DFT results

r2SCAN+rVV10 gives monoclinic Na6Mg(SO4)4(001) (space group C2, #5) (remark: from the mean of two faces 0.8 eV apart; the crystal distorts in a learned potential) a semilocal ionisation potential IP = E_vac − EV of 7.91 eV and a semi-local DFT electron affinity (EA) of 1.79 eV.
r2SCAN gives triclinic LaSbI6 (space group P1, #1) a net spin moment of 0.00 μB per atom.